Simulation summary

TaAu4 in I4/m by r²SCAN -> bulk elastic modulus 184 GPa
tetragonal NaGeBO<sub>4</sub> in I-4, #82 by r²SCAN -> bulk elastic modulus 97 GPa
orthorhombic YIrAl in Pnma, #62 by GGA-PBEsol -> bulk elastic modulus 131 GPa
Fe3Co7 in C2/m by r²SCAN -> bulk elastic modulus 201 GPa
orthorhombic magnesium tin nitride by r²SCAN -> bulk elastic modulus 133 GPa
orthorhombic GaSbTe in Pnma, #62 by r2SCAN+rVV10 -> bulk elastic modulus 20 GPa
MnFe5 in P4/mmm by r²SCAN -> bulk elastic modulus 142 GPa
Ge5Te6 in R-3m by r2SCAN+rVV10 -> bulk elastic modulus 40 GPa
CaIn2O4 in Fd-3m by r2SCAN+rVV10 -> bulk elastic modulus 140 GPa
orthorhombic Sc<sub>3</sub>AsN in Cmcm, #63 by r²SCAN -> bulk elastic modulus 120 GPa
monoclinic V<sub>9</sub>O<sub>22</sub> in P2<sub>1</sub>/m, #11 by r²SCAN -> bulk elastic modulus 73 GPa
tetragonal NaMgSb in P4/nmm, #129 by r²SCAN -> bulk elastic modulus 29 GPa
orthorhombic Y<sub>2</sub>Ni<sub>2</sub>Ga<sub>7</sub>Ge in Amm2, #38 by r²SCAN -> bulk elastic modulus 98 GPa
monoclinic Ba<sub>6</sub>Sc<sub>2</sub>Ga<sub>4</sub>O<sub>15</sub> in P2/c, #13 by r²SCAN -> bulk elastic modulus 103 GPa
BiCu3Mn4O12 in Im-3 by r²SCAN -> bulk elastic modulus 226 GPa
CuAl2-type Ta<sub>2</sub>Ni by r²SCAN -> bulk elastic modulus 232 GPa
rhombohedral sodium yttrium sulfide (NaYS<sub>2</sub>) in R-3m, #166 by r²SCAN -> bulk elastic modulus 49 GPa
NiAl5 in I4/mcm by r²SCAN -> bulk elastic modulus 104 GPa
Li2BiS3 in P-1 by r²SCAN -> bulk elastic modulus 22 GPa
orthorhombic V<sub>10</sub>Ge<sub>3</sub>Si<sub>3</sub> in Fmm2, #42 by r²SCAN -> bulk elastic modulus 156 GPa
hexagonal VNiGa in P6<sub>3</sub>/mmc, #194 by GGA-PBEsol -> bulk elastic modulus 178 GPa
tetragonal B4Fe4Nd in P42/n by r²SCAN -> bulk elastic modulus 158 GPa
CrMn3P4 in Pm by r²SCAN -> bulk elastic modulus 32 GPa
orthorhombic PbSnS<sub>2</sub> in Pmc2<sub>1</sub>, #26 by r2SCAN+rVV10 -> bulk elastic modulus 37 GPa